According to B2GP-PLYP-D3(BJ)//ωB97X-D3(BJ), cleavage of the AlH–SiH3O bond in gas-phase AlH(OSiH3) (remark: not checked against measurements) has a bond dissociation energy at 0 K of 4.43 eV.